We ran r²SCAN on wurtzite GaN with 33.3% Y on the cation sublattice ((0001) film at 0% biaxial strain, one quasi-random Ga32Y16N48 cell) (remark: not checked against measurements) and found that its longitudinal acoustic velocity along c (open circuit) is 6.52 km/s.
When wurtzite GaN with 33.3% Y on the cation sublattice (stress-free, one quasi-random Ga32Y16N48 cell) is calculated with LDA (remark: not checked against measurements), the longitudinal acoustic velocity along c (open circuit) is 6.47 km/s.
We ran PBEsol on hexagonal wurtzite AlN having Be on 6.25% of its cation sites and compensating vacancies on 2.08% of its N sites (stress-free, one quasi-random Al45Be3N47 cell) and found that its longitudinal acoustic velocity along c (open circuit) is 10.62 km/s.
We ran PBEsol on wurtzite GaN with Sc on 8.33% of the cation sites (stress-free, one quasi-random Ga44Sc4N48 cell) (remark: not checked against measurements) and found that its longitudinal acoustic velocity along c (open circuit) is 7.66 km/s.
When wurtzite AlN alloyed with Mg and Ta at 16.7% and 8.33% of the cation sites, respectively ((0001) film at +1% biaxial strain, one quasi-random Al36Mg8Ta4N48 cell) is calculated with r2SCAN+rVV10 (remark: not checked against measurements), the longitudinal acoustic velocity along c (open circuit) is 8.70 km/s.
We ran HSE06 on wurtzite AlN with Mg on 12.5% of the cation sites and Zr on 12.5% of the cation sites (stress-free, one quasi-random Al36Mg6Zr6N48 cell) and found that its longitudinal acoustic velocity along c (open circuit) is 9.08 km/s.
We ran HSE06 on wurtzite Al0.67Sc0.33N with Mg on 4.17% of the cation sites and O on 4.17% of the anion sites (stress-free, one quasi-random Al30Sc16Mg2N46O2 cell) and found that its longitudinal acoustic velocity along c (open circuit) is 8.64 km/s.
When wurtzite AlN with Mg on 12.5% of the cation sites and Hf on 12.5% of the cation sites, with the dopants confined to every second basal plane (stress-free, Al36Mg6Hf6N48 cell) is calculated with HSE06, the longitudinal acoustic velocity along c (open circuit) is 8.50 km/s.
We ran r2SCAN+rVV10 on wurtzite AlN alloyed with Sr and Ti at 12.5% and 12.5% of the cation sites, respectively (stress-free, one quasi-random Al36Sr6Ti6N48 cell) and found that its longitudinal acoustic velocity along c (open circuit) is 8.99 km/s.
We ran r²SCAN on wurtzite AlN co-doped with Si on 2.08% of cation sites and C on 2.08% of anion sites (stress-free, one quasi-random Al47SiCN47 cell) and found that its longitudinal acoustic velocity along c (open circuit) is 11.21 km/s.
When wurtzite Ga0.75Sc0.25N with Lu on 8.33% of the cation sites (stress-free, one quasi-random Ga32Sc12Lu4N48 cell) is calculated with r²SCAN (remark: not checked against measurements), the longitudinal acoustic velocity along c (open circuit) is 6.66 km/s.
We ran r²SCAN on wurtzite AlN with La on 8.33% of the cation sites ((0001) film at +2% biaxial strain, one quasi-random Al44La4N48 cell) (remark: not checked against measurements) and found that its longitudinal acoustic velocity along c (open circuit) is 9.46 km/s.
When wurtzite ZnO with Mg on 25% of the cation sites, with the dopants confined to every second basal plane (stress-free, Zn36Mg12O48 cell) is calculated with HSE06 (remark: not checked against measurements), the longitudinal acoustic velocity along c (open circuit) is 6.74 km/s.
We ran PBEsol on wurtzite ZnO with Li on 16.7% of the cation sites and Sc on 16.7% of the cation sites (stress-free, one quasi-random Zn32Li8Sc8O48 cell) (remark: not checked against measurements) and found that its longitudinal acoustic velocity along c (open circuit) is 5.72 km/s.
We ran LDA on wurtzite GaN with 41.7% Sc on the cation sublattice ((0001) film at -2% biaxial strain, one quasi-random Ga28Sc20N48 cell) (remark: not checked against measurements) and found that its longitudinal acoustic velocity along c (open circuit) is 7.26 km/s.
When wurtzite ZnO alloyed with Li and Al at 8.33% and 8.33% of the cation sites, respectively (stress-free, one quasi-random Zn40Li4Al4O48 cell) is calculated with r²SCAN (remark: not checked against measurements), the longitudinal acoustic velocity along c (open circuit) is 6.28 km/s.
When wurtzite GaN alloyed with Li and P at 8.33% and 8.33% of the cation sites, respectively (stress-free, one quasi-random Ga40Li4P4N48 cell) is calculated with LDA (remark: not checked against measurements), the longitudinal acoustic velocity along c (open circuit) is 7.55 km/s.
We ran LDA on wurtzite ZnO with 66.7% Mg on the cation sublattice ((0001) film at +1% biaxial strain, one quasi-random Mg32Zn16O48 cell) (remark: not checked against measurements) and found that its longitudinal acoustic velocity along c (open circuit) is 6.98 km/s.
When wz-AlN containing Mg and Zr at overall cation-site fractions of 12.5% and 12.5%, with the dopants arranged in unbroken columns along [0001] (stress-free, Al36Mg6Zr6N48 cell) is calculated with HSE06, the longitudinal acoustic velocity along c (open circuit) is 9.46 km/s.
We ran r²SCAN on wurtzite AlN with 8.33% B on the cation sublattice ((0001) film at -2% biaxial strain, one quasi-random Al44B4N48 cell) (remark: not checked against measurements) and found that its longitudinal acoustic velocity along c (open circuit) is 11.57 km/s.
When Al0.75Sc0.25N (wurtzite), O content 6.25% of anion sites, compensating cation vacancies 2.08% of cation sites ((0001) film at 0% biaxial strain, one quasi-random Al35Sc12N45O3 cell) is calculated with r2SCAN+rVV10 (remark: not checked against measurements), the longitudinal acoustic velocity along c (open circuit) is 9.36 km/s.
We ran r²SCAN on wurtzite GaN with 33.3% Lu on the cation sublattice ((0001) film at +3% biaxial strain, one quasi-random Ga32Lu16N48 cell) (remark: not checked against measurements) and found that its longitudinal acoustic velocity along c (open circuit) is 5.60 km/s.
We ran PBEsol on wurtzite AlN alloyed with Mg and Ti at 16.7% and 16.7% of the cation sites, respectively ((0001) film at +1% biaxial strain, one quasi-random Al32Mg8Ti8N48 cell) (remark: not checked against measurements) and found that its longitudinal acoustic velocity along c (open circuit) is 8.74 km/s.
When wurtzite AlN alloyed with Sr and Hf at 25% and 25% of the cation sites, respectively (stress-free, one quasi-random Al24Sr12Hf12N48 cell) is calculated with r²SCAN, the longitudinal acoustic velocity along c (open circuit) is 5.66 km/s.
When wurtzite GaN with 8.33% In on the cation sublattice ((0001) film at -2% biaxial strain, one quasi-random Ga44In4N48 cell) is calculated with LDA (remark: not checked against measurements), the longitudinal acoustic velocity along c (open circuit) is 8.14 km/s.
When wurtzite AlN with Mg on 25% of the cation sites and Ta on 12.5% of the cation sites ((0001) film at 0% biaxial strain, one quasi-random Al30Mg12Ta6N48 cell) is calculated with PBEsol (remark: not checked against measurements), the longitudinal acoustic velocity along c (open circuit) is 7.63 km/s.
When wurtzite AlN with 33.3% Gd on the cation sublattice ((0001) film at -3% biaxial strain, one quasi-random Al32Gd16N48 cell) is calculated with LDA (remark: not checked against measurements), the longitudinal acoustic velocity along c (open circuit) is 7.14 km/s.
We ran r2SCAN+rVV10 on wurtzite Al0.75Sc0.25N with Ca on 18.8% of the cation sites and compensating vacancies on 6.25% of the N sites (stress-free, one quasi-random Al27Sc12Ca9N45 cell) and found that its longitudinal acoustic velocity along c (open circuit) is 7.74 km/s.
When wurtzite AlN co-doped with Zn on 2.08% of cation sites and O on 2.08% of anion sites (stress-free, one quasi-random Al47ZnN47O cell) is calculated with HSE06, the longitudinal acoustic velocity along c (open circuit) is 11.02 km/s.
We ran r²SCAN on wurtzite GaN with 16.7% Sc on the cation sublattice ((0001) film at -1% biaxial strain, one quasi-random Ga40Sc8N48 cell) (remark: not checked against measurements) and found that its longitudinal acoustic velocity along c (open circuit) is 7.75 km/s.
We ran LDA on wurtzite AlN alloyed with Ca and Ti at 16.7% and 16.7% of the cation sites, respectively ((0001) film at -3% biaxial strain, one quasi-random Al32Ca8Ti8N48 cell) (remark: not checked against measurements) and found that its longitudinal acoustic velocity along c (open circuit) is 9.37 km/s.
We ran r2SCAN+rVV10 on wurtzite GaN with Zn on 4.17% of the cation sites and Sn on 4.17% of the cation sites (stress-free, one quasi-random Ga44Zn2Sn2N48 cell) (remark: not checked against measurements) and found that its longitudinal acoustic velocity along c (open circuit) is 7.99 km/s.